Calculated properties

formula, symmetry, system, functional, result
cubic AgTeF6, No. 225, -, r2SCAN-L, density of states within about 0.2 eV of the Fermi level 0.174 states/eV per atom
orthorhombic GaAl2Sb3, No. 20, -, PET-OMat-S (machine-learned potential), volume 30 Å³ per atom
CaF2, Fm-3m, +3.38% shear strain between [110] and [001], AM05, energy relative to the unstrained cell 1.579 meV/atom; shear stress 1.121 GPa
cubic AlIn3P4, No. 215, uniaxially strained by -3% along [111], PET-MAD-S 1.6 (machine-learned potential), volume 24 Å³ per atom